{"compound": "C2Si2Y3", "space_group": "Cmmm", "method": "DFT (r2SCAN)", "width of the hyperbolic energy window [eV]": 0.00, "chroma C*": 4, "CIELAB L*": 70, "colour coordinate a*": 0.00, "b*": 4, "plasma energy (minimum over polarisation directions) [eV]": 2.07}
{"compound": "ordered Na0.5Li1.5Pt", "space_group": "P-6m2", "method": "r2SCAN+rVV10", "width of the hyperbolic energy window [eV]": 0.51, "chroma C*": 6, "CIELAB L*": 77, "colour coordinate a*": -4, "b*": -4, "plasma energy (minimum over polarisation directions) [eV]": 3.63}
{"compound": "CaGe2Pd2", "space_group": "P4/nmm", "method": "DFT (r2SCAN)", "width of the hyperbolic energy window [eV]": 0.00, "chroma C*": 16, "CIELAB L*": 86, "colour coordinate a*": -3, "b*": 16, "plasma energy (minimum over polarisation directions) [eV]": 3.48}
{"compound": "Ba3Hg3PtSr", "space_group": "R-3m", "method": "r2SCAN+rVV10", "width of the hyperbolic energy window [eV]": 0.00, "chroma C*": 4, "CIELAB L*": 73, "colour coordinate a*": -1, "b*": -4, "plasma energy (minimum over polarisation directions) [eV]": 4.49}
{"compound": "AgCd2Pd", "space_group": "Fm-3m", "method": "DFT (r2SCAN)", "width of the hyperbolic energy window [eV]": 0.00, "chroma C*": 43, "CIELAB L*": 92, "colour coordinate a*": 0.00, "b*": 43, "plasma energy (minimum over polarisation directions) [eV]": 8.79}
{"compound": "L21 GaPd2Sc", "method": "DFT (r2SCAN)", "width of the hyperbolic energy window [eV]": 0.00, "chroma C*": 22, "CIELAB L*": 68, "colour coordinate a*": 21, "b*": 7, "plasma energy (minimum over polarisation directions) [eV]": 5.94}
{"compound": "Sb4Sn5Te3", "space_group": "P3m1", "method": "r2SCAN+rVV10", "width of the hyperbolic energy window [eV]": 0.00, "chroma C*": 2, "CIELAB L*": 90, "colour coordinate a*": -1, "b*": -2, "plasma energy (minimum over polarisation directions) [eV]": 4.05}
{"compound": "Al2B6Sc", "space_group": "P6/mmm", "method": "DFT (r2SCAN)", "width of the hyperbolic energy window [eV]": 0.28, "chroma C*": 9, "CIELAB L*": 74, "colour coordinate a*": -1, "b*": 9, "plasma energy (minimum over polarisation directions) [eV]": 4.08}
{"compound": "As4RbRh4Sr", "space_group": "Cmmm", "method": "DFT (r2SCAN)", "width of the hyperbolic energy window [eV]": 0.00, "chroma C*": 8, "CIELAB L*": 71, "colour coordinate a*": -7, "b*": 4, "plasma energy (minimum over polarisation directions) [eV]": 2.93}
{"compound": "C2SiTa", "space_group": "P3m1", "method": "r2SCAN+rVV10", "width of the hyperbolic energy window [eV]": 0.25, "chroma C*": 11, "CIELAB L*": 69, "colour coordinate a*": 3, "b*": 11, "total solar absorptance of a smooth, flat surface [%]": 53}
{"compound": "HfRe2", "space_group": "P63/mmc", "method": "DFT (r2SCAN)", "width of the hyperbolic energy window [eV]": 0.00, "chroma C*": 7, "CIELAB L*": 83, "colour coordinate a*": 0.00, "b*": 7, "total solar absorptance of a smooth, flat surface [%]": 38}
{"compound": "BaGa3Ge", "space_group": "I4mm", "method": "DFT (r2SCAN)", "width of the hyperbolic energy window [eV]": 0.00, "chroma C*": 3, "CIELAB L*": 81, "colour coordinate a*": 1, "b*": -3, "plasma energy (minimum over polarisation directions) [eV]": 1.89}
{"compound": "GeTe7Y2", "space_group": "Cmm2", "method": "r2SCAN+D4", "width of the hyperbolic energy window [eV]": 1.19, "chroma C*": 12, "CIELAB L*": 71, "colour coordinate a*": 12, "b*": -4, "plasma energy (minimum over polarisation directions) [eV]": 0.76}
{"compound": "IrScSi", "space_group": "Pnma", "method": "DFT (r2SCAN)", "width of the hyperbolic energy window [eV]": 0.00, "CIELAB L*": 73, "plasma energy (minimum over polarisation directions) [eV]": 1.50, "plasmonic quality factor −ε1/ε2 at 633 nm": 0.00}
{"compound": "Li2Ni12P7", "space_group": "P-6", "method": "DFT (r2SCAN)", "width of the hyperbolic energy window [eV]": 0.00, "chroma C*": 8, "CIELAB L*": 78, "colour coordinate a*": -3, "b*": 8, "plasma energy (minimum over polarisation directions) [eV]": 2.31}
{"compound": "AuNa3", "space_group": "P63/mcm", "method": "DFT (r2SCAN)", "width of the hyperbolic energy window [eV]": 0.00, "chroma C*": 2, "CIELAB L*": 91, "colour coordinate a*": 0.00, "b*": 2, "plasma energy (minimum over polarisation directions) [eV]": 4.45}
{"compound": "NaPdSn", "space_group": "Pnma", "method": "DFT (r2SCAN)", "width of the hyperbolic energy window [eV]": 0.00, "chroma C*": 5, "CIELAB L*": 82, "colour coordinate a*": 2, "b*": 4, "plasma energy (minimum over polarisation directions) [eV]": 3.48}
{"compound": "NaSc4Se5", "space_group": "Immm", "method": "r2SCAN+rVV10", "width of the hyperbolic energy window [eV]": 0.00, "chroma C*": 28, "CIELAB L*": 40, "colour coordinate a*": 25, "b*": -12, "plasma energy (minimum over polarisation directions) [eV]": 2.26}
{"compound": "GeSY", "space_group": "P4/nmm", "method": "r2SCAN+rVV10", "width of the hyperbolic energy window [eV]": 0.84, "chroma C*": 21, "CIELAB L*": 76, "colour coordinate a*": 0.00, "b*": 21, "plasma energy (minimum over polarisation directions) [eV]": 1.23}
{"compound": "Ba4Nb7O15", "space_group": "P4/mmm", "method": "DFT (r2SCAN)", "width of the hyperbolic energy window [eV]": 0.06, "chroma C*": 12, "CIELAB L*": 55, "colour coordinate a*": -3, "b*": 12, "plasma energy (minimum over polarisation directions) [eV]": 1.63}
{"compound": "In2TaMoS4", "space_group": "P-6m2", "method": "DFT (r2SCAN)", "width of the hyperbolic energy window [eV]": 0.16, "chroma C*": 6, "CIELAB L*": 67, "colour coordinate a*": 1, "b*": -6, "plasma energy (minimum over polarisation directions) [eV]": 0.46}
{"compound": "GaMgZn", "space_group": "Pnma", "method": "DFT (r2SCAN)", "width of the hyperbolic energy window [eV]": 0.00, "chroma C*": 4, "CIELAB L*": 86, "colour coordinate a*": -2, "b*": -3, "plasma energy (minimum over polarisation directions) [eV]": 4.52}
{"compound": "ScCoSi", "space_group": "Pnma", "method": "DFT (r2SCAN)", "width of the hyperbolic energy window [eV]": 0.00, "CIELAB L*": 76, "plasmonic quality factor −ε1/ε2 at 633 nm": 0.00}
{"compound": "COs2SiTh", "space_group": "Cmcm", "method": "DFT (r2SCAN)", "width of the hyperbolic energy window [eV]": 0.00, "chroma C*": 2, "CIELAB L*": 73, "colour coordinate a*": 2, "b*": 0.00, "plasma energy (minimum over polarisation directions) [eV]": 1.91}